DFT results

crystal	case	theory	remark	¹¹⁵In nuclear quadrupole coupling constant (C_Q) [MHz]	quadrupolar asymmetry parameter ηQ
amorphous InGaZnO4 generated with a cooling rate of 3 K/ps	In atom (bonded to 5 O at 2.06 to 2.31 Å) (the lower in coupling of 2 such), non-defective cell, melt-quench realization 5	r2SCAN	such values missed their lab check, which had only other elements; a learned potential made the glass	198	0.38